BLYP gives BaMnPtO6 (P312) a theoretical band gap of 0.00 eV. DFT-LDA predicts that Ni substituting for Cr in CrCuAl2 (P4/mmm) (1 in 8) (remark: doubtful: it includes the strain energy of another functional's geometry) has a substitution energy of -0.91 eV. r2SCAN+rVV10 gives Pb incorporated on the Al sublattice in Rh3Al (I4/mmm) (1 out of 8) a density of states within about 0.4 eV of the Fermi level of 0.834 states/eV per atom. r2SCAN meta-GGA predicts that La3Pd5Si (C2/m) has a density of states within about 0.4 eV of the Fermi level of 0.486 states/eV per atom. DFT (PBEsol) gives Si2CGe(010) surface (C2/m) (thickness t = 3.5 Å) a surface energy of 0.69 J/m2. r2SCAN meta-GGA predicts that V substituting for Zn in rock-salt ZnO (Fm-3m) (6.25% V) has a net spin moment of the cell of 2.926 μB and a largest spin moment on one atom of 2.363 μB. DFT-LDA gives Pd incorporated on the Ge sublattice in stannite copper cadmium germanium selenide (1 out of 5) (remark: doubtful: it includes the strain energy of another functional's geometry) a substitution energy of 1.23 eV. MACE-MPA-0 (machine-learned potential) gives ordered Al0.5Ga0.5BiS2 (C2/m) an energy of formation of -0.59 eV/atom. DFT (PBEsol) predicts that the (001) surface of Mo2IrNiGe2 (P-4m2) (18.9 Å film) has a work function of 4.28 eV. MACE-MPA-0 (machine-learned potential) predicts that Ta4Nb5 (I4/mmm) has a volume of 18.3 Å³/atom. r2SCAN meta-GGA gives Nb7Mo(100) surface (I4/mmm) (thickness t = 6.9 Å) a surface energy of 2.37 J/m2. DFT (PBEsol) gives Zn3CdHg6S2Te8 (Cm) an energy of formation of -0.25 eV/atom. DFT (PBEsol) predicts that the (110) surface of PdAu2Sn2Sb2 (C2/m) (11.9 Å film) has a density of states within about 0.2 eV of the Fermi level of 0.384 states/eV per atom. r2SCAN meta-GGA predicts that Pb substituting for Sb (8-fold site) in YbMnSb2 (P4/nmm) (1 in 16) (remark: doubtful) has a net spin moment of the cell of 1.052 μB. DFT (PBEsol) gives neutral antisite Co on the Hf sublattice in HfCo5 (F-43m) (24-atom supercell, Co-rich conditions) a defect formation energy of 1.58 eV. DFT (PBEsol) predicts that Zr3PtCu2Al3(10-10) surface (P-62m) (thickness t = 11.4 Å) has a surface energy of 2.28 J/m2. MACE-MPA-0 (machine-learned potential) predicts that CaEuPBr (P2/m) has an energy of formation of -1.64 eV/atom. MACE-MPA-0+D3(BJ) (machine-learned potential) gives Br incorporated on the O sublattice (6-fold site) in CsNaTiO3 (Cmcm) (1 out of 24) (remark: doubtful: it relaxed to a cell whose proportions differ from the given one's by over 8%) a substitution energy of 3.39 eV. r2SCAN meta-GGA predicts that lithium hydrosulfide (Ama2) has a theoretical band gap of 3.97 eV. DFT (PBEsol) gives a neutral vacant B site in ScIr2NiB (P4/mmm) (30-atom simulation cell, with respect to the elemental phases) a defect formation energy of 0.47 eV. DFT (PBEsol) predicts that W incorporated on the Cu sublattice in CsCl-type PdCu (1 out of 16) has a density of states within about 0.4 eV of the Fermi level of 0.461 states/eV per atom. DFT-LDA gives a neutral vacant P site (site 4 of 4) in ordered Ga0.125Al0.875P0.5As0.5 (P1) (calculated in a cell of 32 atoms) a theoretical gap between filled and empty levels of 0.000 eV. rev-vdW-DF2 gives Bi incorporated on the Sc sublattice in ScHfZr2N (P2/m) (1 out of 6) a density of states within about 0.4 eV of the Fermi level of 0.895 states/eV per atom. GAM gives As substituting for P in rock-salt InP (Fm-3m) (1 in 27) (remark: doubtful) a density of states within about 0.4 eV of the Fermi level of 0.441 states/eV per atom. HSE06 hybrid DFT gives As incorporated on the Si sublattice (site 3 of 9) in ordered Sn0.25Si0.75 (P3m1) (1 out of 27) a substitution energy of 0.16 eV. HSE06 hybrid DFT predicts that Sr2Ir2CuSi3(010) surface (Amm2) (thickness t = 10.5 Å) has a work function of 3.62 eV. HSE06 hybrid DFT gives Sr substituting for Ca in CaPd3Au2 (P6/mmm) (1 in 6) a substitution energy of -0.21 eV. DFT (PBEsol) predicts that La2Pd5Pt3Al6 (Pm) has a reflectance at 589 nm of 57.92 %, a refractive index at 589 nm of 1.672, an extinction coefficient at 589 nm of 2.959 and an extinction coefficient at 193 nm of 1.604. r2SCAN meta-GGA predicts that a neutral vacant Ge site (site 6 of 6) in ordered GeS0.375Se0.625 (P1) (calculated in a cell of 32 atoms) has a net spin moment of the cell of 0.000 μB and a largest spin moment on one atom of 0.000 μB. optB88-vdW gives a neutral vacant Ag site in AgAl2Te4 (P-42m) (28-atom simulation cell, with respect to the elemental phases) (remark: doubtful: it includes the strain energy of another functional's geometry) a defect formation energy of -0.08 eV. vdW-DF2 predicts that Mn16SiGe (C2/m) has an energy of formation of 0.03 eV/atom. DFT (PBEsol) gives Ag5Au3Sn (Imm2) a volume of 17.4 Å³/atom.